Calculated properties

According to ωB97M-V//r2SCAN+rVV10, the reaction H* → H(g) (desorption of a radical) at a surface N adatom on H-covered GaN(0001)-(2×2) surface with N adatoms (1.05 nm² cell) (remark: not checked against measurements) has an E_des of 5.14 eV. At the ωB97M-V//r2SCAN+rVV10 level, the reaction SiH3* → SiH3(g) (desorption of a radical) at a surface Si atom at a step's edge on stepped (000-1) surface of 4H-SiC (bilayer step height), all other surface sites capped by H (a neighbouring Si bears H, 2.62 nm² cell) (remark: not checked against measurements) shows an E_des of 3.42 eV. According to HSE06-D3(BJ)//r2SCAN+rVV10, the reaction CH3* → CH3(g) (desorption of a radical) at a surface As atom on β2(2×4) reconstruction of otherwise bare GaAs(001) (a neighbouring As bears nothing, the dimer is a top one, 2.55 nm² cell) (remark: not checked against measurements) has an E_des of 1.55 eV.